Task: estimate the HSE06-D3(BJ)//r2SCAN+rVV10 result for AlCl3 adsorbed on a full inhibitor layer of (dimethylamino)trimethylsilane (bound by SiMe3(NMe2) + H* → SiC3H9* + C2H7N; 2.8 per nm²) on amorphous SiO2 with 4.1 OH per 100 Å² of surface (lateral cell area: 1.45 nm²) (remark: not checked against measurements; one patch of a glass that a learned potential made; the slab has a lower form).
Answer: molecular adsorption energy (negative if bound) -0.96 eV

Q: What does optB88-vdW//r2SCAN+rVV10 give for SiH4 adsorbed on Si(100)-2×1:H, with a single H on every dimer atom (lateral cell area: 1.18 nm²) (remark: not checked against measurements)?
A: The molecular adsorption energy (negative if bound) is -0.27 eV.